{"formula": "gaseous GaMe2(OAc)⁻", "case": "doublet, rearranged, anion of: (acetato)dimethylgallium", "xc": "ωB97X-D3(BJ)", "remark": "the ion is at best metastable", "ZPVE [eV]": 3.310}
{"formula": "gaseous AlCl2(NEt2)⁺", "case": "doublet, cation of: dichloro(diethylamido)aluminium", "xc": "ωB97X-D3(BJ)", "ZPVE [eV]": 3.847}
{"formula": "gaseous Mo(CO)2⁺", "case": "sextet, cation of: dicarbonylmolybdenum", "xc": "ωB97X-D3(BJ)", "ZPVE [eV]": 0.394, "ω_min (harmonic) [cm⁻¹]": 40, "highest harmonic vibrational frequency [cm⁻¹]": 2322}
{"formula": "gaseous B(CF3)⁻", "case": "doublet, anion of: (trifluoromethyl)boron", "xc": "ωB97X-D3(BJ)", "ZPVE [eV]": 0.363, "ω_min (harmonic) [cm⁻¹]": 188, "highest harmonic vibrational frequency [cm⁻¹]": 1162}
{"formula": "gaseous Mo(NH2)4⁻", "case": "doublet, anion of: tetraamidomolybdenum", "xc": "ωB97X-D3(BJ)", "remark": "a ground state's spin is unsure", "ZPVE [eV]": 2.686}
{"formula": "gaseous Ta(NtBu)F2", "case": "name: (tert-butylimido)difluorotantalum", "xc": "ωB97X-D3(BJ)", "ZPVE [eV]": 3.561}
{"formula": "gaseous Ta(NtBu)(NH2)3⁺", "case": "doublet, cation of: triamido(tert-butylimido)tantalum", "xc": "ωB97X-D3(BJ)", "ZPVE [eV]": 5.485}
{"formula": "gaseous SiF4⁺", "case": "doublet, cation of: silicon tetrafluoride", "xc": "ωB97X-D3(BJ)", "ZPVE [eV]": 0.307, "ω_min (harmonic) [cm⁻¹]": 192, "highest harmonic vibrational frequency [cm⁻¹]": 1182}
{"formula": "gaseous C5F10O⁻", "case": "doublet, anion of: perfluoro(3-methyl-2-butanone)", "xc": "ωB97X-D3(BJ)", "ZPVE [eV]": 1.669}
{"formula": "gaseous BH2(iPr)⁺", "case": "doublet, cation of: isopropylborane", "xc": "ωB97X-D3(BJ)", "ZPVE [eV]": 3.046}
{"formula": "gaseous CoCl2(OH2)", "case": "name: aquadichlorocobalt", "xc": "ωB97X-D3(BJ)", "ZPVE [eV]": 0.738, "ω_min (harmonic) [cm⁻¹]": 67, "highest harmonic vibrational frequency [cm⁻¹]": 3916}
{"formula": "gaseous SeMeCl⁺", "case": "doublet, cation of: chloro(methyl)selenium", "xc": "ωB97X-D3(BJ)", "ZPVE [eV]": 1.048, "ω_min (harmonic) [cm⁻¹]": 132, "highest harmonic vibrational frequency [cm⁻¹]": 3185}
{"formula": "gaseous MoCpMe(CO)", "case": "name: carbonyl(cyclopentadienyl)(methyl)molybdenum", "xc": "ωB97X-D3(BJ)", "remark": "a ground state's spin is unsure", "ZPVE [eV]": 3.448}
{"formula": "gaseous SeF2⁺", "case": "doublet, cation of: selenium difluoride", "xc": "ωB97X-D3(BJ)", "ZPVE [eV]": 0.123}
{"formula": "gaseous BMe2(StBu)", "case": "name: (tert-butanethiolato)dimethylborane", "xc": "ωB97X-D3(BJ)", "ZPVE [eV]": 5.525}
{"formula": "gaseous InMe2(iBu)⁻", "case": "doublet, anion of: isobutyldimethylindium", "xc": "ωB97X-D3(BJ)", "ZPVE [eV]": 5.164}